Relaxed structures from a DFT study of an ordered monolayer of the alcohol C4H10O (R-OH → RO* + H*, R = butyl, H* on a surface anion) on bare Cu2O(111)

They can include metastable forms, forms that only their symmetry keeps from distorting, and reference structures, such as a clean host or a free molecule. Many lattices were held, and may come from another functional. Learned potentials proposed many of the starting structures, and made any amorphous part.

A slab (12 C, 32 Cu, 30 H and 19 O atoms), relaxed in rev-vdW-DF2 with the first 24 atoms held:
93
Lattice="0 10.3618 0 -5.9824 0 0 0 0 36" pbc="T T F"
O -2.482 1.739 1
O -5.474 6.92 1
Cu -1.04 2.603 1.627
Cu -4.031 7.784 1.627
Cu -2.604 0.077 1.687
Cu -3.858 2.662 1.716
Cu -5.595 5.258 1.687
Cu -0.867 7.843 1.716
O -5.477 3.472 2.111
O -2.486 8.653 2.111
Cu -2.011 4.684 2.224
Cu -5.002 9.865 2.224
O -0.15 0.395 3.472
O -3.141 5.576 3.472
Cu -5.933 3.676 3.914
Cu -2.941 8.857 3.914
Cu -4.649 1.229 4.211
Cu -1.657 1.218 4.158
Cu -4.649 6.399 4.158
Cu -1.658 6.41 4.211
Cu -3.211 3.872 4.253
Cu -0.219 9.053 4.253
O -3.14 2.11 4.836
O -0.149 7.291 4.836
O -0.223 3.803 5.778
O -3.252 9.038 5.77
Cu -4.709 4.675 6.503
Cu -1.706 4.693 6.499
Cu -3.24 7.324 6.525
Cu -4.74 9.877 6.546
Cu -1.761 9.877 6.544
Cu -0.223 2.093 6.556
Cu -3.162 2.048 6.684
Cu -0.285 7.293 6.668
O -3.209 5.574 7.193
O -0.261 0.362 7.287
O -3.17 2.04 8.537
O -0.412 7.294 8.506
Cu -4.804 2.907 8.842
Cu -0.411 5.479 8.886
Cu -4.799 8.159 8.914
Cu -3.269 0.256 9.046
Cu -1.625 2.992 8.979
Cu -3.342 5.361 9.042
Cu -1.962 8.133 9.056
Cu -0.224 0.434 9.155
O -0.164 3.855 9.725
O -3.403 8.953 9.829
H -4.906 4.626 10.621
O -4.013 5.056 10.843
O -0.236 0.382 11.065
H -4.068 8.878 11.278
H -1.191 2.155 11.442
H -5.545 10.09 11.503
H -3.364 3.196 11.558
H -0.498 8.053 11.611
H -5.084 6.962 11.821
C -0.429 1.527 11.93
C -3.381 4.256 11.883
H -5.476 2.114 11.969
H -2.341 4.609 11.957
O -4.667 8.991 12.1
C -5.571 7.866 12.223
H -2.94 0.8 12.734
H -1.99 9.692 12.733
H -5.229 4.273 12.965
C -4.154 4.433 13.179
C -2.159 0.259 13.303
C -0.877 1.094 13.317
H -2.038 7.149 13.32
H -0.932 5.769 13.369
H -4.052 5.478 13.52
C -5.96 7.687 13.681
H -0.061 0.535 13.815
H -1.028 2.012 13.917
H -3.838 2.434 13.922
C -1.162 6.735 13.858
H -0.236 8.673 14.103
C -3.721 3.47 14.282
H -5.087 7.325 14.258
H -2.644 3.605 14.494
H -3.573 9.66 14.652
C -2.669 10.286 14.703
H -2.912 0.835 15.274
C -1.513 6.499 15.326
H -1.906 9.739 15.282
H -5.604 3.507 15.38
H -2.371 5.818 15.438
C -4.527 3.658 15.567
H -1.774 7.445 15.827
H -0.662 6.057 15.871
H -4.402 4.674 15.974
H -4.22 2.944 16.346

A slab (32 Cu and 16 O atoms), relaxed in rev-vdW-DF2 with the first 24 atoms held:
48
Lattice="0 10.3618 0 -5.9824 0 0 0 0 36" pbc="T T F"
O -2.482 1.739 1
O -5.474 6.92 1
Cu -1.04 2.603 1.627
Cu -4.031 7.784 1.627
Cu -2.604 0.077 1.687
Cu -3.858 2.662 1.716
Cu -5.595 5.258 1.687
Cu -0.867 7.843 1.716
O -5.477 3.472 2.111
O -2.486 8.653 2.111
Cu -2.011 4.684 2.224
Cu -5.002 9.865 2.224
O -0.15 0.395 3.472
O -3.141 5.576 3.472
Cu -5.933 3.676 3.914
Cu -2.941 8.857 3.914
Cu -4.649 1.229 4.211
Cu -1.657 1.218 4.158
Cu -4.649 6.399 4.158
Cu -1.658 6.41 4.211
Cu -3.211 3.872 4.253
Cu -0.219 9.053 4.253
O -3.14 2.11 4.836
O -0.149 7.291 4.836
O -0.204 3.878 5.762
O -3.179 9.034 5.767
Cu -0.197 2.111 6.374
Cu -1.738 4.752 6.381
Cu -4.691 9.885 6.449
Cu -4.678 4.71 6.492
Cu -3.165 7.319 6.514
Cu -1.689 9.896 6.502
Cu -2.928 2.202 6.707
Cu -0.062 7.335 6.691
O -0.188 0.408 7.171
O -3.206 5.591 7.22
Cu -5.093 1.223 8.517
O -2.454 2.385 8.539
O -5.892 7.432 8.551
Cu -2.095 5.566 8.779
Cu -4.369 8.429 8.942
Cu -2.743 0.597 8.995
Cu -1.528 8.253 8.956
Cu -0.89 3.251 9.104
Cu -3.968 3.267 9.164
Cu -5.691 5.701 9.169
O -2.901 9.259 9.608
O -5.429 4.058 9.898
